DFT results

* α-Si3N4: r2SCAN density 3.19 g/cm³, cohesive energy 6.02 eV/atom [measured: density = 3.19 g/cm³ (α, powder, X-ray density, X-ray diffraction), cohesive energy = 3993.2 kJ/mol (α)]
* SrW5Ge3 (Pmma): r2SCAN density 12.02 g/cm³, energy above competing phases 130 meV/atom, cohesive energy 5.98 eV/atom, states at Fermi level 0.40 per eV per atom
* Zn3TiO5 (P-3c1): r2SCAN density 5.24 g/cm³, energy above competing phases 83 meV/atom, cohesive energy 4.71 eV/atom
* Y2Si5 (P1): r2SCAN density 3.75 g/cm³, energy above competing phases 49 meV/atom, cohesive energy 5.01 eV/atom, states at Fermi level 0.28 per eV per atom
* Sr9Ni2Pd19 (R-3m): r2SCAN density 8.28 g/cm³, energy above competing phases 23 meV/atom, cohesive energy 4.02 eV/atom, states at Fermi level 0.34 per eV per atom
* BaN2 (C2/c): r2SCAN density 4.93 g/cm³, cohesive energy 4.55 eV/atom, states at Fermi level 0.213 per eV per atom
* YV6W (Pmmn): r2SCAN density 7.42 g/cm³, energy above competing phases 80 meV/atom, cohesive energy 4.96 eV/atom, states at Fermi level 1.29 per eV per atom
* Bi2MnSnS6 (Pc): r2SCAN+rVV10 density 5.84 g/cm³, energy above competing phases 32 meV/atom, cohesive energy 3.62 eV/atom
* Ag2GeRuS4 (P2/m), no spin: r2SCAN+rVV10 density 5.49 g/cm³, cohesive energy 4.01 eV/atom
* InAlNbTe5 (P21): r2SCAN+rVV10 density 5.47 g/cm³, energy above competing phases 22 meV/atom, cohesive energy 3.69 eV/atom
* LaFe2Ga6 (P4/mmm): r2SCAN density 7.31 g/cm³, cohesive energy 3.61 eV/atom, states at Fermi level 0.353 per eV per atom
* GaC3N5 (P2/m): r2SCAN+rVV10 density 2.39 g/cm³, energy above competing phases 128 meV/atom, cohesive energy 5.62 eV/atom, states at Fermi level 0.10 per eV per atom
* BiV3O6 (Pbcm): r2SCAN+U+rVV10 density 6.76 g/cm³, energy above competing phases 27 meV/atom
* CoInTeO5 (Pc): r2SCAN+U+rVV10 density 6.63 g/cm³, energy above competing phases 123 meV/atom
* Zr2SbP (P63/mmc): r2SCAN density 6.53 g/cm³, energy above competing phases -103 meV/atom, cohesive energy 5.62 eV/atom, states at Fermi level 0.25 per eV per atom
* BaI2 (Fm-3m): r2SCAN density 4.51 g/cm³, energy above competing phases 10 meV/atom, cohesive energy 3.60 eV/atom [measured: BaI2 (Pnma): density = 5.1 g/cm³ (298 K), cohesive energy = 3.426 eV per atom]
* Al2BN3 (P21): r2SCAN density 3.00 g/cm³, energy above competing phases 203 meV/atom, cohesive energy 5.97 eV/atom
* CaCl2F8 (P4/mcc): r2SCAN+rVV10 density 2.64 g/cm³, energy above competing phases 49 meV/atom, cohesive energy 2.74 eV/atom
* CoPt3 (Pm-3m): r2SCAN density 18.44 g/cm³, energy above competing phases -3 meV/atom, cohesive energy 5.58 eV/atom, states at Fermi level 0.79 per eV per atom
* LiMgZnAlTe4 (I-4): r2SCAN+rVV10 density 4.37 g/cm³, energy above competing phases 8 meV/atom, cohesive energy 3.16 eV/atom
* BeGa2Te2 (I41/amd): r2SCAN+rVV10 density 5.24 g/cm³, energy above competing phases 61 meV/atom, cohesive energy 3.28 eV/atom
* Ba3IrO5 (I4/mmm): r2SCAN density 6.32 g/cm³, energy above competing phases 81 meV/atom, cohesive energy 5.26 eV/atom
* K4LiTi5F20 (Cmmm): r2SCAN+U density 3.37 g/cm³, energy above competing phases 48 meV/atom
* Mn2CrSbS6 (P-1): r2SCAN+rVV10 density 3.93 g/cm³, energy above competing phases 106 meV/atom, cohesive energy 3.91 eV/atom
* SiN2O7 (P1): r2SCAN+rVV10 density 2.20 g/cm³, energy above competing phases 17 meV/atom, cohesive energy 4.48 eV/atom
* LaBiRuO5 (P-1): r2SCAN+rVV10 density 7.89 g/cm³, energy above competing phases 28 meV/atom, cohesive energy 5.53 eV/atom
* SrBiCoSbO6 (Pbca): r2SCAN+U density 6.65 g/cm³, energy above competing phases 17 meV/atom
* Cs3Cd2VS6 (C2/c): r2SCAN+rVV10 density 3.77 g/cm³, energy above competing phases 93 meV/atom, cohesive energy 3.50 eV/atom
* V8ReGe (P2/m): PBEsol density 8.41 g/cm³, energy above competing phases 66 meV/atom, states at Fermi level 1.07 per eV per atom
* B1 SrTe: r2SCAN+rVV10 density 4.83 g/cm³, energy above competing phases -338 meV/atom, cohesive energy 4.26 eV/atom [measured: density = 4.83 g/cm³ (rock-salt), cohesive energy = 165 kcal/mol]
* Ba2SmMgN3 (Pnma): r2SCAN density 6.12 g/cm³, energy above competing phases 110 meV/atom
* GaTaO2 (Cmcm): r2SCAN density 7.97 g/cm³, energy above competing phases 120 meV/atom, cohesive energy 6.20 eV/atom, states at Fermi level 0.15 per eV per atom